Simulation summary

At the DFT-LDA level, BaVH6 in No. 148 shows a mean density of states in a window of roughly ±0.2 eV centred on E_F of 0.803 states/eV per atom, a spin polarization near the Fermi level of 93.67 % and a largest local spin magnetic moment μ_spin of 1.055 μ_B.
According to r2SCAN+rVV10, WPt3 in R-3m has a mean density of states in a window of roughly ±0.2 eV centred on E_F of 0.719 states/eV per atom.
According to BEEF-vdW, CdSc2CSn in No. 123 has a mean density of states in a window of roughly ±0.2 eV centred on E_F of 0.288 states/eV per atom, a Hill shear modulus of 57.67 GPa, a Young's modulus (Voigt–Reuss–Hill average) of 141.6 GPa, an elastic constant C11 of 185.8 GPa, an elastic constant C12 of 41.54 GPa and an elastic constant C13 of 45.37 GPa.
At the DFT (PBEsol) level, niobium dicarbide (NbC2) in No. 191 shows a mean density of states in a window of roughly ±0.2 eV centred on E_F of 0.447 states/eV per atom and an average Fermi velocity of 8.431 10⁵ m/s.
According to DFT-LDA, Nb2MoTe6 in No. 12 (remark: doubtful) has a mean density of states in a window of roughly ±0.2 eV centred on E_F of 0.349 states/eV per atom.
According to DFT (PBEsol), Y2FeCo3 in R-3m has a mean density of states in a window of roughly ±0.2 eV centred on E_F of 1.083 states/eV per atom, a spin polarization near the Fermi level of -37.83 %, a largest local spin magnetic moment μ_spin of 2.172 μ_B, a magnetocrystalline anisotropy per atom (positive favours an easy axis over an easy plane) of -0.116 meV atom⁻¹, a MAE per unit volume (positive for easy-axis anisotropy) of -1.257 MJ/m³ and an orbital magnetic moment of the most magnetic element of 0.052 μ_B.
At the DFT-LDA level, Y2As in P4/nmm shows a mean density of states in a window of roughly ±0.2 eV centred on E_F of 0.747 states/eV per atom.
At the r2SCAN meta-GGA level, WInO4 in No. 65 (-1% [010] uniaxial strain) (remark: doubtful: the average over energy may be far from the value at the Fermi level itself, and can even change the other way) shows a mean density of states in a window of roughly ±0.2 eV centred on E_F of 0.192 states/eV per atom.